crystal  space group  theory  result  measured
hexagonal Li3P  P63/mmc  r2SCAN meta-GGA  volumetric mass density 1.47 g/cm³; signed distance to the hull of all other phases (positive above) -114 meV/atom; cohesive energy Ec 2.83 eV per atom  density = 1.43 g/cm³ (hexagonal)
BrClGa  C2/m  r2SCAN+D4  volumetric mass density 3.46 g/cm³  -